Calculated properties

DFT (r2SCAN) run on Sr2AuIn3 (space group Cm) finished: rms Fermi velocity = 5.09 10⁵ m/s, ħω_p,a = 3.12 eV, ω_p,b = 4.05 eV, plasma energy along the c direction = 2.93 eV
r2SCAN+rVV10 run on PrP2 (space group P21/c) finished: B_0 = 82 GPa
rev-vdW-DF2 run on Sr4Te3 (space group Pm-3m) finished: density = 4.22 g/cm^3, signed distance to the hull of all other phases (positive above) = 101 meV/atom, total density of states (TDOS) at E_F = 0.28 per eV per atom
r2SCAN+rVV10 run on PdPtTe (space group P21/m), no spin finished: density = 12.15 g/cm^3, cohesive energy per atom = 4.48 eV/atom, total density of states (TDOS) at E_F = 0.457 per eV per atom
hybrid DFT (HSE06) run on LiIn2PS2 (space group I-4m2) finished: calculated band gap = 2.16 eV
DFT (r2SCAN) run on CaSc2O4 (space group Pnma), (001) surface finished: γ_surf = 1.20 J/m²
hybrid DFT (HSE06) run on InS (indium(II) sulfide) (space group Pnnm), temperature: 300 finished: lattice thermal conductivity along the most conductive direction at 300 K from the Boltzmann transport equation with HSE06 = 9.73 W/m-K, orientation-averaged phonon thermal conductivity at 300 K excluding phonon-isotope scattering (BTE with the HSE06 hybrid functional) = 6.62 W/m-K, 4-phonon scattering normalised by total scattering for heat-transporting modes at 300 K (phonon Boltzmann equation, HSE06 hybrid DFT) = 6.4 %, phonon MFP at 50% of cumulative κ_L at 300 K from the HSE06 Boltzmann transport equation = 102.4 nm, phonon thermal conductivity along a at 300 K from the BTE with HSE06 force constants = 2.83 W/m-K, lattice thermal conductivity κ_b at 300 K from HSE06 BTE calculations = 7.26 W/m-K
DFT (r2SCAN) run on AgSnON (space group Pmc21), (021) slab (remark: may be polar) finished: γ_surf = 0.88 J/m²
DFT (r2SCAN) run on TiW (space group Pm-3m) finished: enthalpy of formation = 0.14 eV/atom
hybrid DFT (HSE06) run on spinel ZnGa2O4 (space group Fd-3m) finished: lattice thermal conductivity along the most conductive direction at 300 K from the Boltzmann transport equation with HSE06 = 23.29 W/m-K
DFT (r2SCAN) run on NdSb (neodymium monoantimonide) (space group P4/mmm), no spin finished: density = 7.61 g/cm^3, total density of states (TDOS) at E_F = 0.28 per eV per atom
DFT (r2SCAN) run on Pa2ZnAl3 (space group P63/mmc) finished: volume = 19.3 A^3/atom
hybrid DFT (HSE06) run on Cs3TaO4 (space group Pnma) finished: calculated band gap = 5.04 eV
r2SCAN with the gap of G₀W₀@r2SCAN, with independent particles run on orthorhombic zinc silicon nitride (space group Pna21), gap: G0W0, wavelength: 193, period: 100, width: 30, height: 150 finished: optical constant n of the film at a wavelength of 193 nm = 2.63, thin-film extinction coefficient (k) at λ = 193 nm = 0.16
r2SCAN+D4 run on C2Cl4F2 (space group Pnma) finished: density = 2.03 g/cm^3, signed distance to the hull of all other phases (positive above) = 40 meV/atom
hybrid DFT (HSE06) run on corundum-type Mg4Ta2O9 finished: low-frequency dielectric constant = 12.1; vs observed: static permittivity 14 (ceramic, at microwave frequency, sintered at 1200 C)
DFT (r2SCAN) run on CaZrMn4Si4 (space group P4/mmm) finished: enthalpy of formation = -0.51 eV/atom
Boltzmann equation in r2SCAN run on GaSiO3 (space group P-31m) finished: ratio of coherence conductivity κ_c to total lattice thermal conductivity κ_L at 300 K (BTE with the r2SCAN functional) = 1.02 %, κ_L anisotropy (max/min) at 300 K from the r²SCAN phonon BTE = 1.66, lowest principal lattice thermal conductivity at 300 K from the phonon Boltzmann equation with r2SCAN force constants = 30.01 W/m-K, mean relative spectral width of the phonon modes at 300 K from Boltzmann transport theory at the r²SCAN level = 0.72 %, mean phonon thermal conductivity at 300 K calculated with the r2SCAN functional = 43.14 W/m-K
r2SCAN, intrinsic part, bands filled at 300 K run on Ca2Pt2Ag (space group Immm) finished: intrinsic spin Hall conductivity calculated with r²SCAN = 212 ħ/e S/cm, collinear spin Hall conductivity from r2SCAN with spins parallel to the spin current = 323 ħ/e S/cm
DFT (r2SCAN) run on NaZn2InTe4 (space group I-4), (105) slab (remark: perhaps lowered by a distortion) finished: γ_surf = 0.32 J/m²
DFT (r2SCAN) run on NdIr2B2 (space group Fddd) finished: density = 12.17 g/cm^3, signed distance to the hull of all other phases (positive above) = -61 meV/atom, total density of states (TDOS) at E_F = 0.40 per eV per atom
DD-RSH-CAM with spin-orbit coupling run on Mg3Ta6O11 (space group P-3m1) finished: calculated difference between the lowest direct and fundamental band gaps (E_dir − E_g) in DD-RSH-CAM = 0.53 eV
DFT (r2SCAN) run on FeCo5Al4 (space group P4/mmm), (105) slab finished: γ_surf = 2.41 J/m²
r2SCAN+rVV10 run on Ba4P2O (space group Cmce) finished: density = 4.73 g/cm^3, signed distance to the hull of all other phases (positive above) = -14 meV/atom, cohesive energy per atom = 4.41 eV/atom
G0W0 with spin-orbit coupling run on LiTaO2 (space group P63/mmc) finished: calculated band gap = 2.62 eV
HSE06, on the structure from r2SCAN run on double perovskite Sr2YOsO6 finished: electronic part of the relative permittivity (ε_el) = 4.46
DFT (r2SCAN) run on SrAg2GeTe4 (space group I222) finished: density = 5.83 g/cm^3, signed distance to the hull of all other phases (positive above) = 27 meV/atom, cohesive energy per atom = 3.11 eV/atom, total density of states (TDOS) at E_F = 0.05 per eV per atom
DFT (PBEsol) run on SrY2O2 (space group I4/mmm), (103) slab finished: γ_surf = 0.63 J/m²
phonons alone in PBEsol, with the spins held in order, at 300 K run on FeCo2 (space group I4/mmm) finished: phonon-limited electrical resistivity at 300 K = 2.54 μΩ cm, phonon-limited electron mean free path at 300 K = 55.2 nm
PBEsol, with the gap widened to HSE06's run on MgBeSi2P4 (space group I-4) finished: electronic dielectric constant with a scissor shift to the HSE06 band gap = 8.3, static permittivity ε_s (HSE06-corrected band gap) = 10.2
r2SCAN+rVV10 run on Ba2MnTe3 (space group Pnma) finished: largest local moment = 4.30 Bohr magnetons, magnetic polarization J = 0.00 T, energy of the lowest non-ferromagnetic order relative to the ferromagnetic state = -33 meV per magnetic atom
r2SCAN, Reuss's bound at 300 K run on BaBeSiO4 (space group Cm) finished: bulk modulus (Reuss bound) at 300 K calculated with r²SCAN = 89.0 GPa